Calculated properties

compound  space group  functional  max. atomic moment [μ_B]  magnetisation μ0M [T]  lowest energy among non-FM spin configurations, referenced to FM [meV per magnetic atom]
Mg8TcSn7Sb16  P-4  r2SCAN+rVV10  0.71  0.00  -3